| formula | functional | isotropic shear modulus μ (Hill approximation) [GPa] | Young's modulus (Voigt–Reuss–Hill average) [GPa] | elastic stiffness c11 [GPa] | elastic stiffness c12 [GPa] | elastic stiffness c44 [GPa] | experimental value |
|---|---|---|---|---|---|---|---|
| fcc Ag | GFN1-xTB (tight binding) | 21.12 | 59.65 | 131.0 | 104.4 | 28.79 | shear modulus = 30.3 GPa (fcc), Young's modulus = 75.8 GPa (fcc), C11 = 122 GPa (fcc), C12 = 93.7 GPa (single crystal, 298 K), C44 = 46 GPa (cubic, single crystal, 298 K) |